Simulation summary

compound; space group; case; method; remark; result; experimental value
Mo1 Nb2 Pd1; P4/mmm; -; revTPSS; -; theoretical electronic band gap 0.00 eV; -
Au1 Cs3 O1; Pm-3m; -; TASK; -; harmonic average of the effective mass of holes over crystal directions 1.093 m₀; -
Li7TaO6; R3; -1.2% uniaxial strain along [0001]; r2SCAN meta-GGA; -; "lattice constant a 5.535 Å; c lattice constant 14.40 Å; mass density 4.244 g/cc; ⟨d_NN⟩ 1.915 Å; shortest O–neighbor distance in the first coordination shell 1.855 Å; longest O bond length in the first coordination shell 2.068 Å"; -
Ge1 La2 Ni2 P1; P-6m2; -; DFT (PBEsol); without LO-TO splitting; highest optical phonon frequency at Γ 273 cm^-1; -
Al2 Cs2 P2 S1; C2/m; -1% isotropic strain within the (001) plane; DFT (PBEsol); -; theoretical direct band gap 1.950 eV; -
wurtzite ZnS; P63mc; +1.5% shear strain between [0001] and [1-100]; SG4; -; "softest optical mode frequency at q = 0 (negative if unstable) 65.46 cm^-1; mean electronic dielectric constant ε_∞ 5.956; mean long-wavelength refractive index 2.441"; "unstrained ZnS (zinc blende, F-43m): electronic permittivity 5.1; unstrained ZnS (β, F-43m): refractive index 2.4"
Ca3 In2 Sn1; Cmmm; -; DFT (PBEsol); without LO-TO splitting; highest optical phonon frequency at Γ 194 cm^-1; -
S1 Se1 Si2 Zr2; P4mm; -; DFT (PBEsol); -; "modulus of rigidity (Hill average) 77.07 GPa; modulus of elasticity (Hill average) 190.0 GPa; max. Γ phonon freq. (computed cell) 403.6 cm^-1; ν (Hill average) 0.233; polycrystalline longitudinal sound velocity 6.301 km/s; transverse wave speed c_T in a polycrystalline solid 3.720 km/s"; -